Simulation summary

Compound  Space group  System  Functional  Remark  Defect formation energy [eV]
Ge5As3  Pm-3m  neutral As-on-Ge antisite (next to 6 Ge), 32-atom cell, Ge-rich  GGA-PBE  -  -0.7
InAl2Sb3  P3m1, #156  Al_Sb^0 (site 2 of 6), 36-atom simulation cell, with respect to the elemental phases  AM05  doubtful: it includes the strain energy of another functional's geometry  1.8
orthorhombic plumbous chloride  -  V_Pb^0, Cl-rich environment, 24 atoms per supercell  PET-OMat-S (machine-learned potential)  -  0.0
W2SSe3  P3m1, #156  Li_i^0, 24-atom simulation cell, with respect to the elemental phases  PET-OMAD-S+D3(BJ) (machine-learned potential)  -  -1.0
Ge2SiC  P-4m2  neutral C-on-Si antisite, 32-atom cell, from the pure elements  GGA-PBE  doubtful: it includes the strain energy of another functional's geometry  0.2
gallium(III) antimonide (GaSb)  P3m1, #156  Ga_Sb^0, Ga-rich environment, 36 atoms per supercell  GGA-PBE  doubtful  0.7
Sr2HfSnO6  I4/m, #87  V_O^0 (6-fold site), 30-atom simulation cell, with respect to the elemental phases  LDA  doubtful: it includes the strain energy of another functional's geometry  5.7
Ga5PAs4  Cm, #8  P_As^0 (site 4 of 4), 30-atom simulation cell, with respect to the elemental phases  MACE-MPA-0+D3(BJ) (machine-learned potential)  -  -0.2
disodium selenate (Na2SeO4)  Fddd, #70  V_Se^0, 28-atom simulation cell, with respect to the elemental phases  r²SCAN  -  10.6
Ti2CoNiSi8  Cmmm, #65  Ni_i^0, 24-atom simulation cell, with respect to the elemental phases  GGA-PBEsol  doubtful: it includes the strain energy of another functional's geometry  -0.7
lanthanum aluminium oxide (LaAlO3)  Imma, #74  V_O^0 (site 1 of 2), 40-atom simulation cell, with respect to the elemental phases  GGA-PBE  -  6.1
CdNiTiTe4  -  V_Cd^0 in a sheet, 28-atom simulation cell, with respect to the elemental phases  LDA  doubtful: it includes the strain energy of another functional's geometry  0.9
Hf3SSe2Te3  P3m1, #156  V_Se^0 (site 1 of 2), 36-atom simulation cell, with respect to the elemental phases  rev-vdW-DF2  -  4.0
Al4AsSb3  Cm, #8  V_As^0, 32-atom simulation cell, with respect to the elemental phases  PBE+D3  doubtful: it includes the strain energy of another functional's geometry  3.7
Hf2Sn2S7Te  Cm  neutral Te interstitial, 24-atom cell, from the pure elements  GGA-PBEsol  -  0.9
GaAl4P3As2  Cm, #8  V_As^0 (next to 1 Al and 3 Ga), 30-atom simulation cell, with respect to the elemental phases  vdW-DF-C09  doubtful: it includes the strain energy of another functional's geometry  3.0